Computed values

a-InGaZnO4 at a low density of 5.53 g/cm³, Ga atom (bonded to 5 O at 1.87 to 2.14 Å), pristine, quenched model 7 by LAK on r²SCAN geometries (remark: such values missed their lab check; a learned potential made the glass) → gallium-71 quadrupolar coupling C_Q -18.9 MHz
a-Ga2O3, Ga atom (with a share of the trapped electrons; neighbours O at 1.97, 1.99, 1.99, 2.11 and 2.24 Å; nearest metal Ga at 2.67 Å; 1.61 Å from the defect) at an O vacancy (charge 0; the missing O was bonded to 3 Ga; nearest metals Ga at 1.5 Å, Ga at 1.6 Å, Ga at 2.2 Å, Ga at 3.4 Å and Ga at 3.5 Å) by HSE06 on r²SCAN geometries (remark: such values missed their lab check; a learned potential made the glass; the sign means little, as η is near 1) → gallium-71 quadrupolar coupling C_Q -11.9 MHz, asymmetry parameter of the nuclear quadrupole interaction 0.90
amorphous mixed oxide of indium, gallium and zinc in the atomic proportions 1:4:1, Ga atom (with a share of the trapped electrons; neighbours O at 1.87, 1.91 and 1.92 Å; nearest metal In at 2.67 Å; 1.65 Å from the defect) at an O vacancy (charge 0; the missing O was bonded to 1 In and 1 Ga; nearest metals Ga at 1.6 Å, In at 1.7 Å, Ga at 2.8 Å, Zn at 3.0 Å and Ga at 3.7 Å) by r²SCAN (remark: such values missed their lab check; a learned potential made the glass) → gallium-71 quadrupolar coupling C_Q -16.7 MHz, asymmetry parameter of the nuclear quadrupole interaction 0.60